Simulation summary

crystal  symmetry  case  method  onset of strong absorption (10 per μm) [eV]  reflectance at 589 nm [%]  refractive index at 589 nm  extinction coefficient at 589 nm  refractive index at 193 nm  extinction coefficient at 193 nm
RbAs4N3O6  P6/mmm  on the lattice of KAs4N3O6  SOGGA  3.869  13.27  2.146  0.000  2.113  1.384